Zr2TaGe6 (C222) / PBEsol / theoretical band-gap energy 0.00 eV
YFe2Ge2 (100) (I4/mmm), 7.9 Å film / optB88-vdW / WF 4.11 eV
Sc4Ru7Ge6 (Im-3m), Mn incorporated on the Ru sublattice (6-fold site), 1 in 14 / PBEsol (remark: doubtful) / net spin magnetic moment per cell 2.287 μ_B
Rh2Al5 (P63/mmc), Mg incorporated on the Rh sublattice (12-fold site), 1 in 8 / r²SCAN / energy of substitution 4.11 eV
SrAgCuGe2 (F222) / MACE-MPA-0 (machine-learned potential) / incompressibility 61 GPa
Sc3Te2S2 (C2/m) / r²SCAN / min. internuclear distance 2.627 Å
NbCoAl (100) (Pnma), 6.0 Å film / HSE06 / mean density of states in a window of roughly ±0.2 eV centred on EF 0.630 states/eV per atom
MgLa2Al (P4/mmm) / LDA (remark: doubtful: it includes the strain energy of another functional's geometry) / ΔEf -0.21 eV per atom
VPdAu (I4mm) / r²SCAN / mean density of states in a window of roughly ±0.2 eV centred on EF 0.988 states/eV per atom / mean carrier speed at the Fermi energy 3.328 10⁵ m/s / polycrystalline shear modulus in the Voigt-Reuss-Hill approximation 64.52 GPa / Hill-averaged Young's modulus 173.4 GPa / C11 300.0 GPa / C12 113.7 GPa
Zr3CoGe2 (Pnma), (100) surface, 5.3 Å film / r²SCAN / specific surface energy 1.83 J/m^2
SrCaGeO4 (Cmcm) / TASK / electron effective mass m* 0.48 m_e
HfSn3O8 (P2), neutral O vacancy (site 1 of 4), 24-atom cell, from the pure elements / LDA (remark: doubtful: it includes the strain energy of another functional's geometry) / defect formation energy 4.43 eV
BiSb3S2Se4 (Pm) / HSE06+D3(BJ) / theoretical band-gap energy 0.87 eV
InAlBSb3 (Imm2), neutral Al vacancy, 30-atom cell, from the pure elements / r2SCAN+SOC (remark: doubtful: it includes the strain energy of another functional's geometry) / defect formation energy 1.64 eV
KNa2VO4 (100) (I-42m), 14.3 Å film / HSE03 / ionization potential (IP) 6.91 eV
Na2ThF6 (P321), (10-10) surface, 15.6 Å film / HISS / electron affinity 0.71 eV
CaCu11Si (P-1), neutral Cu vacancy (next to 10 Cu), 26-atom cell, from the pure elements / vdW-DF2 (remark: doubtful: it includes the strain energy of another functional's geometry) / defect formation energy -0.02 eV
TaIr3Al2 (P4/mmm), neutral Ta vacancy, 24-atom cell, from the pure elements / MACE-MPA-0 (machine-learned potential) / defect formation energy 3.12 eV
TiPt2SSe5 (P3m1), Sb incorporated on the S sublattice, 1 in 4 / r2SCAN+D3(BJ) / unit cell dimension a 3.666 Å / unit-cell parameter c 16.32 Å / mean distance between the dopant and its 3 nearest neighbours 2.645 Å / volume change per atom -0.640 %
Fe2Ni7 (0001) (P-31m), 6.0 Å film / BEEF-vdW / magnetic moment per atom 1.13 Bohr magnetons per atom
La2IrAu3Ga4 (P-4m2), neutral Ga vacancy (site 1 of 3), 30-atom cell, from the pure elements / r2SCAN+rVV10 / defect formation energy 1.54 eV
ordered Sn0.25Ge0.25Si0.5Se2 (C2), neutral Sn vacancy, 48-atom cell, from the pure elements / PBEsol / defect formation energy 3.55 eV
Mg2Y3Sc (101) (P4/mmm), 13.9 Å film / r²SCAN (remark: doubtful: the cells may differ in a second way, such as a distortion that only some of them made, so their differences needn't come from the stated change) / specific surface energy 1.06 J/m^2
Ti2MoCu (P4/mmm), (110) surface, 8.9 Å film / PBEsol / specific surface energy 2.25 J/m^2